DFT results

[r2SCAN] RbY(TeO3)2 (space group Pnma): effective mass of holes in the a direction = 1.0 m_e, c-axis hole mass m_h,c = 2.4 m_e, b-axis hole mass m_h,b = 4.0 m_e